DFT results

hydroxylated monoclinic HfO2(-111), with 2.3 terminal OH, 2.3 bridging OH and 2.3 H2O per nm², recoil ejection of H2O from the surface, kick along the outward normal to the group H2O as a whole, which has 1 O-Hf bond to the surface and whose O lies 0.25 Å below the highest atom, 1.31 nm² cell at 0 K, one trajectory after a recoil of 1.59 eV / r2SCAN molecular dynamics (remark: may be off, as the trajectory didn't conserve energy well) / maximum pull-back force F_max(H2O): 1.10 eV/Å / outward z-displacement of H2O at the point of maximum force: 0.41 angstrom / polar ejection angle θ of H2O at the moment of escape: 24 deg / parallel kinetic energy E∥ of H2O on clearing the surface: 0.04 eV / kinetic energy of H2O in its center-of-mass frame as it clears the surface: 0.00 eV / Ek(slab) when the H2O gets clear of the surface: 0.12 eV